compound  symmetry  case  theory  result
Zr3TiS8  R-3m  at 2 GPa  r²SCAN+D3(BJ)  unit-cell parameter a 7.170 angstrom; c-axis lattice parameter 17.21 angstrom; ρ 3.759 g/cc; average nearest-neighbor distance ⟨dNN⟩ 2.480 angstrom; min. Zr–1NN distance 2.533 angstrom; maximum first-shell bond length around zirconium 2.546 angstrom
Sn₂Ge₃S₂Se₃  R3m  under 0.5 GPa pressure  hybrid DFT (HSE06)  calculated band gap 0.25 eV